DFT results

With RPA@r²SCAN, we obtain for CuRh3Al4 [Im-3m, No. 229] (remark: doubtful: the cell and its end members may not have kept one structure) an energy of mixing from RhAl and CuAl in the Pm-3m structure of 11.42 meV/atom.